r2SCAN+rVV10 run on BaTiO3–BaZrO3 perovskite superlattice with (111) orientation, 1 and 1 cation planes in turn, stress-free, space group Fm-3m, pseudocubic axes a ≤ b ≤ c (remark: this method missed its lab check) finished: a-axis soft-mode frequency = 138 1/cm, wavenumber of the soft transverse optical phonon polarised along b = 138 1/cm, soft-mode wavenumber along c = 138 1/cm, relative contribution of the soft mode to the lattice dielectric constant along a = 0.79, soft-mode fraction of the ionic dielectric constant along b = 0.79, c-axis soft-mode contribution normalized to the c-axis ionic dielectric constant = 0.79
LDA run on bismuth- and fluorine-doped TiO2 anatase (1 Bi in place of titanium and 1 F in place of oxygen in 16 formula units), lowest arrangement found, stress-free, space group P1, the ideal anatase cell's axes a ≤ b (remark: the same calculation in r2SCAN+rVV10 missed its lab check; functionals give different space groups; the cell is polar, so this may be a frozen ferroelectric's response) finished: a-axis soft-mode frequency = 256 1/cm, wavenumber of the soft transverse optical phonon polarised along b = 41 1/cm, soft-mode wavenumber along c = 324 1/cm, relative contribution of the soft mode to the lattice dielectric constant along a = 0.34, soft-mode fraction of the ionic dielectric constant along b = 0.17, c-axis soft-mode contribution normalized to the c-axis ionic dielectric constant = 0.17
PBEsol run on TiO2 (anatase, 16 f.u.) with Ti partially replaced by 1 In and 1 Sb, lowest arrangement found, stress-free, space group P1, the ideal anatase cell's axes a ≤ b (remark: the same calculation in r2SCAN+rVV10 missed its lab check; functionals disagree on whether it's polar; the cell is polar, so this may be a frozen ferroelectric's response) finished: a-axis soft-mode frequency = 109 1/cm, wavenumber of the soft transverse optical phonon polarised along b = 231 1/cm, soft-mode wavenumber along c = 302 1/cm, relative contribution of the soft mode to the lattice dielectric constant along a = 0.10, soft-mode fraction of the ionic dielectric constant along b = 0.35, c-axis soft-mode contribution normalized to the c-axis ionic dielectric constant = 0.26